HgSbAs (#160) by DFT-HSE06 => density of states within about 0.2 eV of the Fermi level 0.234 states/eV per atom, mean Fermi velocity 8.823 10⁵ m/s
TiPdNiSn(110) surface (#216), d_slab = 8.8 Å by DFT-r2SCAN => mean distance to the nearest neighbour 2.574 Å, distance between the film's outermost nuclei 7.163 Å, shortest distance between two atoms 2.513 Å
RbMnI3 (#2) by DD-RSH-CAM => calculated widest gap near the Fermi level 5.666 eV, calculated gap between filled and empty levels 5.666 eV, largest spin moment on one atom 4.657 μB
NiPS(100) surface (#29), d_slab = 10.9 Å by DFT-PBEsol => calculated band gap 0.0 eV
Mg5Sb(100) surface (#65), d_slab = 11.1 Å by BEEF-vdW => work function 3.9 eV
MgAu8Al2 (#2), neutral interstitial Mg (Mg(i)), cell size N_atoms = 33 by DFT-HSE06 => density of states within about 0.4 eV of the Fermi level 0.194 states/eV per atom
ScHfN2 (P4/mmm), Bi substituting for Hf, 1 in 8 by DFT-PBEsol => density of states within about 0.4 eV of the Fermi level 0.208 states/eV per atom
Ag2CdSiS4 (I-42m), (100) surface, 5.5 Å film by DFT-PBEsol => electron affinity 3.6 eV